DFT results

## Si(100)-(2×1):H with H–Si–Si–H dimers, Si atom (in Cl2HSi; bonded to H and 2 Cl, and to Si of the surface) of the adsorbed product of the step Si-H* + SiHCl3 → Si-SiHCl2* + HCl, coverage = 0.85/nm2
r2SCAN+rVV10 results
remark: the product may have lower forms
bond length Si-H: 1.48 Å
bond length Si-Cl: 2.06 Å
bond length Si-Si (to the surface): 2.34 Å
height above the adsorbate-free surface's top heavy atom: 2.2 Å

## clean C54 TiSi$_2$(001) surface, surface Si atom (bonded to H, 2 Si and 4 Ti; level with the adsorbate-free surface's top heavy atom) beside reacted SiHMe3 (split into C3H9Si (on Si and Ti) and H (on Si and Ti)), coverage = 0.64/nm2
r2SCAN+rVV10 results
remark: the thin slab distorts; the surface is metastable, as it has a lower form; other products may be lower
bond length Si-H: 1.67 Å
shortest bond length Si-Si: 2.52 Å
longest bond length Si-Si: 2.58 Å
shortest bond length Si-Ti: 2.61 Å
longest bond length Si-Ti: 2.98 Å